{"compound": "LaGdO2Te", "space_group": "P3m1", "method": "MACE-MPA-0 (machine-learned potential)", "bulk elastic modulus [GPa]": 87}
{"compound": "C4 Ge1 Si3", "space_group": "Cm", "method": "PET-MAD-S 1.6 (machine-learned potential)", "ΔE_f [eV/atom]": -0.15}
{"compound": "As4 Ga3 In1", "space_group": "Amm2", "system": "biaxial ε_∥ = +1.5%, (001) plane", "method": "PBEsol", "elastic strain energy [meV/atom]": 3.013, "mean in-plane normal stress in the tension-positive convention [GPa]": 1.359}
{"compound": "HfSi", "space_group": "Cmcm", "measured": "HfSi (FeB type, Pnma): density 10.27 g/cm³", "method": "PBE", "density [g/cm3]": 8.536, "mean nearest-neighbour (NN) spacing [Å]": 2.723, "lattice constant a [Å]": 3.738, "unit-cell edge length b [Å]": 6.460, "c [Å]": 6.656, "⟨d_NN⟩ (Hf site, 10-fold coordination) [Å]": 3.046}